Within r2SCAN ΔSCF on r2SCAN+rVV10 geometries, a C atom (bonded to O and Co, and to 3 Ir of the surface) of intact adsorbed Co(CO)3(NO) on Ir(111)-(2×2)-O (θ = 1/4, fcc sites) (coverage 0.98 per nm²) (remark: its lab check passed, but had no case like this; partly dissociated, with a bond stretched by over 18%; at best metastable, as a reacted form is lower) is found to have a C 1s binding energy (referenced to the Fermi level, calibrated to one measured line) of 285.19 eV.
An O atom (bonded to 3 In and 1 Ga; 2.99 Å from the defect) (the lower in coupling of 2 such) at an O vacancy (charge 0; the missing O was bonded to 3 In and 1 Ga; nearest metals In at 1.9 Å, In at 2.1 Å, In at 2.4 Å, Ga at 2.4 Å and Ga at 3.7 Å) in amorphous In-Ga-Zn-O (In:Ga:Zn = 3:2:1) was studied in r²SCAN (remark: such values missed their lab check; a learned potential made the glass; it may ionize in a larger cell), where its ¹⁷O quadrupolar coupling constant C_Q equals -2.08 MHz and its electric-field-gradient (EFG) asymmetry η equals 0.78.
Within r2SCAN+rVV10 on r2SCAN geometries, brittle cleavage along a (0001) sheet of Hf solutes occupying Ru lattice sites in Ru (No. 194) (3.95 Hf per nm² or 1 per 4 primitive cells of the plane, neutral cell, cut between atomic planes 2.13 Å apart) (remark: the same calculation in r2SCAN missed its lab check) is found to have a change in relaxed ideal work of fracture per Hf atom (energy at the new surface minus that in the bulk, negative if embrittling) of -0.71 eV and a change in relaxed work of separation ΔW_sep/W_sep,0 relative to the pure crystal of -6.9 %.
Within PBE0-D3(BJ), gaseous cyclo[C(CHCHO)CHCHCHCH] is found to have a C-O interatomic distance of 1.21 Å, a nearest-neighbor C-H distance of 1.080 Å, a largest C-H bond distance of 1.11 Å, a d_min(C-C) of 1.340 Å and a longest C-C bond length of 1.47 Å.
Within rev-vdW-DF2, Al(CH3)3* ⟶ Al(CH3)2* + CH3* on Al/Sc-terminated Al3Sc(111) with a prior CH3 areal density of 8.6 per nm² (1.16 nm² cell) (remark: this method puts whole depositions too far uphill) is found to have a ΔEr (each adsorbed species calculated separately) of 1.15 eV.
The point defect Ru_Ti in rhombohedral BaO3Ti (with the pure elements as reservoirs) was studied in rev-vdW-DF2 with HSE06 band edges (remark: not checked against measurements), where its formation energy (EF = Eg/2) equals 6.73 eV and its ground-state defect charge for EF − EV = Eg/2 equals 1 e.
An O atom (bonded to 3 In and 1 Zn at 2.09 to 2.16 Å) in amorphous oxide of In and Zn in the atomic ratio 5:1 (defect-free, quenched sample 4) was studied in r²SCAN (remark: such values missed their lab check; a learned potential made the glass), where its ¹⁷O quadrupolar coupling constant C_Q equals -3.04 MHz and its electric-field-gradient (EFG) asymmetry η equals 0.64.
Sn substitution for Si at the (113) TB of C54 TiSi2 (substituting for Si 1.8 Å from the boundary plane, one solute atom per 0.72 nm², with a the shortest axis and c the longest) was studied in r²SCAN (remark: not checked against measurements), where its segregation energy E_seg (zero: solute substituting in bulk TiSi2, negative: bound) equals -0.49 eV.
Within transition-state theory on RPBE//r2SCAN+rVV10, the etch step SOCl2(g) → Cl (on 1 Ga) + SOCl (on 1 P) (SOCl2 breaking its S-Cl bond) on GaP(110) at zero adsorbate coverage (1.25 nm² cell) (remark: not checked against measurements) is found to have a lg(r/s⁻¹) per free surface site at 600 °C, starting from the gas at a pressure of 1 Torr of -0.5.
The reaction O-InCl2* + H2O → O-InCl(OH)* + HCl (co-reactant's ligand exchange; following O-H* + InCl3 → O-InCl2* + HCl; the grafted In is bonded to one O and two OH of the surface) on hydroxylated β-Ga2O3(010) surface (5.8 terminal OH nm⁻², 5.8 bridging OH nm⁻²) (1.37 nm² cell) was studied in transition-state theory on ωB97M-V//r2SCAN+rVV10 (remark: r2SCAN+rVV10 missed its lab check on barriers; the barrier may be largely the molecule's release from another site; the products lie above the transition state), where its log rate (base 10, s⁻¹ per free site) with the gas at 1 Torr as the initial state, at 100 °C equals -2.9, its log rate (base 10, s⁻¹ per free site) with the gas at 1 Torr as the initial state, at 200 °C equals -1.9, its log rate (base 10, s⁻¹ per free site) with the gas at 1 Torr as the initial state, at 300 °C equals -1.3, its log rate (base 10, s⁻¹ per free site) with the gas at 1 Torr as the initial state, at 400 °C equals -0.9, its lg(k/s⁻¹), adsorbed state → TS, at 100 °C equals -1.8 and its lg(k/s⁻¹), adsorbed state → TS, at 200 °C equals 1.2.
The Zr_Hf–Cu_i complex in monoclinic HfO2 (No. 14) (charge +2, spin 1/2, about C1 symmetry, nucleus: Hf with 7 O at 2.04 to 2.23 Å and 1 Cu at 2.55 Å, 2.55 Å from the atom with the most spin, the higher in isotropic coupling's size of 2 such) was studied in PBEsol on HSE06 geometries (remark: hardly checked against measurements for such a metal; the isotropic part lacks core polarization), where its A_iso(¹⁷⁷Hf) equals -5.36 MHz and its ¹⁷⁷Hf anisotropic hyperfine parameter b (A∥ = a + 2b) equals -0.24 MHz.
The recoil ejection of Mo from the surface of initially bare Mo(110), then modified (added H: 21.5 per nm²) (kick along the outward normal to the Mo atom, which has 10 Mo-Mo and 4 Mo-H bonds to the surface and lies 1.17 Å below the highest atom, 0.84 nm² cell at 0 K, one trajectory after a recoil of 10.13 eV) was studied in r2SCAN molecular dynamics, where its potential energy change ΔV at 13.22 fs along the trajectory equals 1.15 eV, its potential energy change ΔV at 23.97 fs along the trajectory equals 2.13 eV, its potential energy change ΔV at 37.17 fs along the trajectory equals 3.11 eV, its potential energy change ΔV at 52.57 fs along the trajectory equals 4.30 eV, its potential energy change ΔV at 67.97 fs along the trajectory equals 5.63 eV and its potential energy change ΔV at 85.57 fs along the trajectory equals 7.16 eV.
Within ωB97X-D3(BJ), the saddle point for the gas-phase SiH2(OCH3)2 + H2 → SiH3OCH3 + CH3OH protonolysis reaction (singlet path) is found to have an imaginary-mode wavenumber (magnitude) of 1098 cm⁻¹, a r_Si–H (extra reactant–reactant bond) of 1.92 Å, a Si-H MBO (additional reactant–reactant bond) of 0.16 and an overall charge on the first reactant's atoms by Hirshfeld (stockholder) partitioning of 0.01 e.
The point defect Ir_Si in 3C-CSi (3C polytype, charge 0, spin 1/2, about Cs symmetry, nucleus: C with 4 Si at 1.88 to 1.89 Å, 4.77 Å from the atom with the most spin, mean of 2 alike, the 2nd highest in isotropic coupling's size of 4 such) was studied in r2SCAN on HSE06 geometries (remark: probably depends on the cell's size; in a test radical the isotropic part was over 25% off the all-electron value), where its isotropic ¹³C hyperfine coupling constant equals 14.4 MHz and its axial component b of the carbon-13 hyperfine tensor (A∥ = a + 2b) equals 0.78 MHz.
Within HSE06 on r2SCAN geometries, an O atom (bonded to 1 Ga and 3 Zn at 1.93 to 2.04 Å) in amorphous oxide of Ga and Zn in the atomic ratio 1:2 (defect-free, quenched sample 6) (remark: such values missed their lab check; a learned potential made the glass) is found to have a ¹⁷O quadrupolar coupling constant C_Q of 1.37 MHz.
Within HSE06 on r2SCAN geometries, a Ga atom (with a share of the trapped electrons; neighbours O at 1.84, 1.91 and 1.91 Å; nearest metal In at 2.64 Å; 1.71 Å from the defect) at an O vacancy with one H 2.2 Å away (charge -1; as H on metal; the missing O was bonded to 1 In, 1 Ga and 1 Zn; the metals nearest to the vacant site are In at 1.6 Å, Ga at 1.7 Å, Zn at 2.5 Å, Zn at 2.7 Å and Ga at 3.7 Å) in InGaZnO4 (amorphous) (remark: such values missed their lab check; a learned potential made the glass; metals trap two of the electrons, and in HSE06 such forms are almost never as stable as charge +1) is found to have a C_Q(⁷¹Ga) of -13.2 MHz and an electric-field-gradient (EFG) asymmetry η of 0.68.
the reaction dmap* → CH3N(CH3)CH2C(CH3)O* + H* on Al-terminated NiAl(100) (dmap: 1-dimethylamino-2-propoxide) was studied in rev-vdW-DF2 (remark: not checked against measurements), where its ΔEr (each adsorbed species calculated separately) equals -0.30 eV.
Within r2SCAN+rVV10 on r2SCAN geometries, the recoil ejection of SiF2 from the surface of α-cristobalite SiO2(101) with 4.9 F per nm², then modified (O replaced by 2 F: 0.6 per nm²) (kick along the outward normal to the group SiF2 as a whole, which has 2 Si-O bonds to the surface and whose Si lies 1.00 Å below the highest atom, 1.63 nm² cell at 0 K) (remark: not checked against measurements) is found to have an energy required to fully detach neutral SiF2 without re-optimisation of either fragment of 10.75 eV.
A Ti atom (in Cl3Ti; bonded to 3 Cl, and to 3 O of the surface) of the adsorbed product of the step O-H* + TiCl4 → O-TiCl3* + HCl on hydroxyl-covered hexagonal La2O3(0001) bearing 10.0 OH groups per square nanometer (coverage 0.83 per nm²) was studied in PBEsol ΔSCF on r2SCAN+rVV10 geometries (remark: not checked against measurements; one of several forms of this termination; the surface is metastable, as it has a lower form; the product may have lower forms; a little less sure, as it converged slowly; less sure for a transition metal in a compound), where its titanium 2p3/2 core-electron binding energy shift (ΔCEBE) from Ti bonded to 4 Cl in gaseous TiCl4 equals -3.74 eV.
O_i near the a-Al2O3/bixbyite In2O3(001) interface (0.4 Å into the amorphous Al2O3 from interface 2, bonded to 2 Al + 1 In at charge +2, bonded to 4 Al at charge -2, Fermi level at the VBM of bixbyite In2O3, against O2 molecules) was studied in HISS (remark: one site in one model; the defect moves or rebonds away from this site; not checked against measurements), where its E_f (q = 0) equals 1.25 eV.
gaseous FeCpMe(CO)2 (name: dicarbonyl(cyclopentadienyl)(methyl)iron) was studied in G0W0@ωB97X-D3(BJ)//ωB97X-D3(BJ) (remark: not checked against measurements), where its IE of occupied level 19, numbered from the top with degenerate levels merged equals 23.1 eV, its IE of occupied level 20, numbered from the top with degenerate levels merged equals 27.6 eV and its IE of occupied level 21, numbered from the top with degenerate levels merged equals 34.4 eV.
The point defect Fe_Hf in hafnon (HfO4Si) (net spin 7 μB at charge +1 and 6 μB at charge 0, in a metastable form at charge 0) was studied in DD-r2SCAN (remark: such values missed their lab check), where its vertical emission energy for radiative capture of an electron by the defect in charge state +1 equals 5.99 eV and its vertical optical transition energy for hole ionization at q = +1 equals 2.59 eV.
Within transition-state theory on rev-vdW-DF2//r2SCAN+rVV10, the reaction AlMe2(OiPr) → AlMe(OiPr)* + Me* (dissociative adsorption) on adsorbate-free Ta(110) (1.23 nm² cell) (remark: r2SCAN+rVV10 missed its lab check on barriers; a barrierless path may exist; a lower path may exist; the saddle may be that of another motion) is found to have a lg(k/s⁻¹), adsorbed state → TS, at 100 °C of 11.8 and a lg(k/s⁻¹), adsorbed state → TS, at 200 °C of 12.1.
Within RPBE//r2SCAN+rVV10, a rearranged form of fluorinated α-Al2O3(1-102), with terminal F and bridging F, after adsorbing 6.6 HF per nm² (1.22 nm² cell) (remark: a rebuilt layer, which a real surface needn't reach) is found to have a vacuum level offset between the modified and unmodified surfaces (modified minus unmodified), referenced to the bulk-like region of the slab of -0.48 eV.